Crystal & Symmetry & Theory & Γ-point frequency of the computational cell's topmost phonon branch [1/cm] \\
\hline
chalcopyrite zinc tin diarsenide & - & DFT-PBEsol & 238.6 \\
monoclinic KNaC$_2$N$_2$ & C2/c, No. 15 & DFT-r2SCAN & 2146 \\